Computed values

monoclinic ZrO₂, vacancy on O's site, threefold-coordinated O site, +2 charge state, free-carrier scattering neglected, directionally averaged by HSE06 (partly with r²SCAN force constants) + T-matrix and Boltzmann transport (remark: the same calculation in r2SCAN missed its lab check on dopants that give free carriers; the defect's scattering is probably a little low; the host's anharmonic force constants fit less well than usual; a lower structure may have been missed; this charge state may not be the stable one) → defect concentration for a 10% reduction in lattice thermal conductivity at 300 K 5.2e+19 cm⁻³, defect concentration for a 50% reduction in lattice thermal conductivity at 300 K 8.6e+20 cm⁻³